Computed values

1. SnAlAg6Mg8 in #139: r2SCAN meta-GGA theoretical density 5.446 g/cm3, mean nearest-neighbour distance 2.867 Å, ⟨d⟩ from the Sn site to its 14 NNs 3.197 Å